Simulation summary

Mg2CdZn2Se5 (100) (I-4m2), 4.1 Å thick film by HSE06 → specific surface energy 0.32 J/m^2
Ca2Au2PSb (P3m1), tellurium atom occupying an antimony lattice site, 1/9 substitution by vdW-DF-C09 (remark: doubtful: it includes the strain energy of another functional's geometry) → substitution energy -0.68 eV
Cs2Rb2HgBi2 (R-3m), (11-20) surface, 15.9 Å film by HSE06 → calculated energy band gap 0.70 eV
RaCuB2O5 (C2), aluminum atom occupying a copper lattice site, 12.5% Al substitution by PBEsol → M_tot per cell 6 Bohr magnetons, maximum atom-resolved spin moment 0.563 Bohr magnetons
ScRhCuAl (F-43m), nickel atom occupying a rhodium lattice site, 1/8 substitution by r2SCAN → lattice constant a 6.182 Å, ⟨d⟩ from the doped site to its 8 NNs 2.645 Å, ΔV/V (per-atom volumes) -0.638 %
BeCuGaSe3 (010) (Cm), 5.7 Å thick film by HSE06 → calculated E_g (direct) 2.058 eV
CaPt3Si (I4mm) by SevenNet-l3i5 (machine-learned potential) → Hill shear modulus 38.08 GPa, modulus of elasticity (Hill average) 104.5 GPa, single-crystal elastic constant C11 168.0 GPa, single-crystal elastic constant C12 125.6 GPa, single-crystal elastic constant C13 109.4 GPa, single-crystal elastic constant C33 198.3 GPa
YZrN2 (R-3m) by r2SCAN → lattice constant a 3.325 Å, c 16.48 Å
AgInGa2 (P4/mmm), neutral antisite indium on the silver sublattice, calculated in a cell of 32 atoms by PBEsol → average DOS within approximately ±0.4 eV of the Fermi level 0.366 states/eV per atom
BaAg2Sb2 (P4/nmm) by MS0 → calculated energy band gap 0.00 eV
TiNb3CN3 (R3m) by PBEsol → average DOS within approximately ±0.2 eV of the Fermi level 0.377 states/eV per atom, Hill shear modulus 176.2 GPa, modulus of elasticity (Hill average) 443.9 GPa, single-crystal elastic constant C11 531.9 GPa, single-crystal elastic constant C12 165.6 GPa, single-crystal elastic constant C13 219.7 GPa
Mg2CdHgSe4 (P3m1) by MACE-MPA-0 (machine-learned potential) → Hill shear modulus 14.67 GPa, modulus of elasticity (Hill average) 39.38 GPa, single-crystal elastic constant C11 62.29 GPa, single-crystal elastic constant C12 35.10 GPa, single-crystal elastic constant C13 27.78 GPa, single-crystal elastic constant C33 67.53 GPa